Calculated properties

We ran GGA-PBEsol on Al<sub>3</sub>AsIn<sub>4</sub>N<sub>6</sub> (R3m) and found that its near-Fermi-level density of states (DOS, window half-width ≈ 0.4 eV) is 0.060 states/eV per atom.